We ran B2GP-PLYP-D3(BJ)//ωB97X-D3(BJ) on the formation of the loosely bound complex MoOCl2(OH2)⁻ and a free O atom by DEA to MoO2Cl2(OH2) in the gas phase (remark: not checked against measurements) and found that its thermochemical threshold energy at 0 K is 4.34 eV.
When an O atom (bonded to 1 Ga and 2 Zn; 3.41 Å from the defect) at interstitial H (charge +1; as a hydroxyl; nearest metals Zn at 2.5 Å, Ga at 2.7 Å, In at 2.8 Å, Zn at 2.9 Å and Zn at 3.0 Å) in reduced-density amorphous InGaZnO4 (ρ = 5.53 g cm⁻³) is calculated with r2SCAN (remark: such values missed their lab check; a learned potential made the glass; the sign means little, as η is near 1), the quadrupole coupling C_Q of ¹⁷O is 5.16 MHz and the field-gradient asymmetry η is 0.92.
We ran PBEsol on rescaled r2SCAN geometries on interstitial N paired with W substituting for Cu in cubic Cu (Fm-3m) (108-site supercell, 1.86 Å apart, sharing 4 host neighbours, N beside 5 Cu) (remark: not checked against measurements) and found that its binding energy (positive if they attract) is 1.316 eV.
When an extra Mo atom in amorphous Ta4N5 (relaxed from the largest voids, mean over sites) is calculated with RPBE on r2SCAN geometries (remark: the same calculation in r2SCAN missed its lab check; a learned potential made the glass; the glass settled further at some sites; single hops understate the barrier to diffusion), the barrier of the easiest single hop is 1.35 eV and the solution energy at the easiest hop's saddle (against bulk Mo) is 2.57 eV.